* F-43m BN(100) on Pbca HfO2(010): r2SCAN+rVV10 work of separation 4.90 J m-2, d_min (film–substrate) 1.55 Å, interface dipole (ID) 4.66 eV
* Si0.6Al0.4O1.54N0.17 on top of 4H-SiC: DFT-r2SCAN (remark: a learned potential made the glass) gate insulator density ρ_ins 2.423 g/cc, electronic contribution to the insulator's dielectric constant 2.402
* VRh/AlSb (001) interface: DFT-r2SCAN interface energy 0.05 J m-2
* Al0.6875Ga0.3125As0.5Sb0.5/AlAsSb (43.75% Sb) heterostructure, coherently strained to (001)-oriented InP: HSE06+SOC conduction band offset (AlAs0.5625Sb0.4375 relative to Al0.6875Ga0.3125As0.5Sb0.5) -0.205 eV, valence band offset (Al0.6875Ga0.3125As0.5Sb0.5 relative to AlAs0.5625Sb0.4375) 0.196 eV, computed energy gap of Al0.6875Ga0.3125As0.5Sb0.5 1.562 eV, computed energy gap of AlAs0.5625Sb0.4375 1.553 eV
* fluorine interstitial at the NiSi0.5Ge0.5(10-1)/Si0.5Ge0.5(111) interface, at a coverage of 1.88 × 10¹⁴ atoms cm⁻²: DFT-HSE06 (remark: another sort of site lies lower; a lone dopant may differ; an idealized interface; the same calculation in r2SCAN failed its lab check) dopant energy at the interface relative to that in bulk Si0.5Ge0.5 -1.40 eV, dopant energy at the interface relative to that in bulk NiSi0.5Ge0.5 -2.62 eV, partition energy in NiSi0.5Ge0.5 relative to Si0.5Ge0.5 1.22 eV, change in electron barrier height upon doping 0.30 eV
* Si→Sb substitution at the IrSi(001)/Si(111) junction interface, at a coverage of 1.3 × 10¹⁴ atoms cm⁻²: DFT-r2SCAN (remark: an idealized interface; this method failed its lab check) electron injection barrier at the contact 0.14 eV, φ_B,p 0.64 eV
* P63/mmc Hf(0001) on R-3c LaAlO3(0001): r2SCAN+rVV10 with HSE06 band edges (remark: this method failed a lab check: a barrier's change between two metals on one substrate) Φ_Bn 1.20 eV, Φ_Bp 4.05 eV
* Pd2Ga/AlGaSb2 (110) interface: r2SCAN with HSE06 band edges (remark: this method failed its lab check) Φ_Bn 0.46 eV, Φ_Bp 0.38 eV
* B2 NdCd (100)/tetragonal WO3 (001) junction: r2SCAN+rVV10 (remark: this method failed a lab check: work of separation) work of separation 3.99 J m-2
* Fm-3m ThO2(110) on Pnnm OsSb2(110): r2SCAN+rVV10 with HSE06 band edges valence band offset (ThO2 relative to OsSb2) -2.18 eV, conduction band offset (ThO2 relative to OsSb2) 2.97 eV
* B1 LiF (100)/cubic GeTe (100) stack: r2SCAN+rVV10 with HSE06 band edges valence band offset (LiF relative to GeTe) -5.32 eV, conduction band offset (LiF relative to GeTe) 6.25 eV
* PtSeTe/MoTeS van der Waals heterostructure: r2SCAN+rVV10 with HSE06 band edges (remark: unreliable, as it has next to no gap) conduction band offset (PtSeTe relative to MoTeS) 0.846 eV
* ZrTe2–monolayer PtSe2 interface: r2SCAN+rVV10 with HSE06 band edges (remark: this method failed a lab check: a barrier's change between two contacts, against spectra) Φ_Bn 0.904 eV, Φ_Bp 0.837 eV
* RhPb2/ZnO (0001) interface: r2SCAN with HSE06 band edges (remark: this method failed its lab check) Φ_Bn -0.55 eV, Φ_Bp 3.05 eV
* Fd-3m PrPt2(100) on Pm-3m SrMnO3(100): r2SCAN+rVV10 (remark: this method failed a lab check: work of separation) work of separation 4.07 J m-2
* TiOs/3C-SiC (001) interface: r2SCAN with HSE06 band edges (remark: this method failed its lab check) Φ_Bn 0.75 eV, Φ_Bp 1.47 eV
* Ti3Ir on Si(111): r2SCAN with HSE06 band edges (remark: this method failed its lab check) Φ_Bn 0.33 eV, Φ_Bp 0.79 eV
* Zn0.0625Mg0.9375Se0.5Te0.5/CdSe heterostructure, coherently strained to (001)-oriented GaSb: HSE06+SOC conduction band offset (CdSe relative to Zn0.0625Mg0.9375Se0.5Te0.5) -1.398 eV, valence band offset (Zn0.0625Mg0.9375Se0.5Te0.5 relative to CdSe) -0.044 eV, computed energy gap of Zn0.0625Mg0.9375Se0.5Te0.5 2.830 eV, computed energy gap of CdSe 1.388 eV
* W (110)/LiGaO2 (010) interface: r2SCAN+rVV10 (remark: the interface didn't stay intact) interlayer distance at the interface 1.20 Å
* cubic CdSe (110)/tetragonal CdZnTe2 (112) [zincblende (110)] junction: r2SCAN+rVV10 work of separation 0.87 J m-2, closest approach of atoms across the junction 2.46 Å, interfacial dipole step Δ_dip -0.02 eV
* P63/mmc C(0001) on R-3 CaPtF6(01-12): r2SCAN+rVV10 (remark: this method failed a lab check: work of separation) work of separation 0.20 J m-2
* YPt3/InAs (001) interface: DFT-r2SCAN interface energy 0.28 J m-2
* rhombohedral KPrO2 (0001)/cubic Rb2SnCl6 (111) junction: r2SCAN+rVV10 work of separation 0.36 J m-2, d_min (film–substrate) 3.19 Å, interface dipole (ID) -2.51 eV
* orthorhombic TiGe2 (001) on top of trigonal SiO2 (01-11): r2SCAN+rVV10 with HSE06 band edges (remark: this method failed a lab check: a barrier's change between two metals on one substrate) Φ_Bn 3.56 eV, Φ_Bp 4.31 eV
* Sb substituting for Ge at the interface between GaAs and the Ge(110) substrate, at a coverage of 1.46 × 10¹⁴ atoms cm⁻²: DFT-HSE06 energy change on moving the impurity from the main interface site to a substitutional site in the germanium interior 0.04 eV, energy for Ge-site substitution in the second atomic layer of Ge with respect to the main interfacial site 0.08 eV, relative energy E_rel on a lattice site in the 1st atomic plane of Ge (main interface site taken as zero) 0.00 eV
* hexagonal Ti (10-10) on top of tetragonal MgF2 (100): r2SCAN+rVV10 with HSE06 band edges (remark: this method failed a lab check: a barrier's change between two metals on one substrate) Φ_Bn 2.39 eV, Φ_Bp 7.24 eV
* anti-ThCr2Si2-type La2BiO2 (101)/t-ZrO2 (101) junction: r2SCAN+rVV10 (remark: this method failed a lab check: work of separation) work of separation 1.12 J m-2
* V3Si on Si(110), with segregated Te: DFT-r2SCAN interface energy 0.82 J m-2
* ScSi/Si (110) interface, with interfacial Ir: r2SCAN with HSE06 band edges (remark: this method failed its lab check) Φ_Bn 0.49 eV, Φ_Bp 0.63 eV
* P63/mmc V2AlC(0001) on P42/mcm AgTaF6(001): r2SCAN+rVV10 (remark: this method failed a lab check: work of separation) work of separation 1.57 J m-2
* R-3c GaF3(01-12) on P63mc AlN(11-20): r2SCAN+rVV10 work of separation 2.23 J m-2, d_min (film–substrate) 1.73 Å, interface dipole (ID) 3.49 eV
* cubic HfW2 (100)/tetragonal Fe2B (001) junction: r2SCAN+rVV10 work of separation 5.27 J m-2, d_min (film–substrate) 2.26 Å, contact potential difference Φ(HfW2) − Φ(Fe2B) -1.40 eV